DFT results

| Crystal | Space group | Case | Functional | Remark | Result |
|---|---|---|---|---|---|
| ZrNb2N | P4/nmm | - | DFT-PBEsol | - | atomic volume 15.0 Å³/atom |
| CdNiOS | P4/nmm, No. 129 | - | DFT (r2SCAN) | without LO-TO splitting | highest Γ-point phonon frequency 575 cm⁻¹ |
| HfSn2PtS8 (hafnium tin platinum sulfide) | C2/m, No. 12 | - | DFT-PBEsol | - | formation enthalpy -0.68 eV per atom |
| SnVAsO6 | P312 | - | HISS | not the ground state; doubtful | calculated VBM–CBM gap 2.69 eV |
| Hf2TiCN2 | I4/mmm, No. 139 | - | hybrid DFT (HSE06) | - | N(E) within ~0.2 eV of EF 0.222 states/eV per atom |
| Al5N2P3 | R3m, No. 160 | - | DFT (r2SCAN) | without LO-TO splitting | highest Γ-point phonon frequency 750 cm⁻¹ |
| YRh3B2 (yttrium rhodium boride) | P6/mmm, No. 191 | - | DFT (r2SCAN) | - | ρλ product along [001] 5.767 10⁻¹⁶ Ω m² |
| MgC2 | P42/mnm | +0.8% biaxial strain in the (110) plane | MACE-MPA-0 (machine-learned potential) | - | ΔE vs. the undeformed cell 1.119 meV atom⁻¹; direction-averaged in-plane stress σip (positive for tension) 1.710 GPa |